compound, theory, remark, rate per path of descending the step by a hop (25 °C) [s⁻¹], rate per path of descending the step by a hop (100 °C) [s⁻¹], rate per path of descending the step by a hop (250 °C) [s⁻¹], rate per path of descending the step by a hop (400 °C) [s⁻¹]
isolated Al adatom at the B-type step (triangular microfacet) on Mg(0001), transition-state theory on PBEsol with r²SCAN+rVV10's prefactor, "the same calculation in r2SCAN+rVV10 missed its lab check on barriers; the adatom is metastable, as it's lower once it enters or rearranges the surface", 280000, 6.5e+06, 2.3e+08, 1.7e+09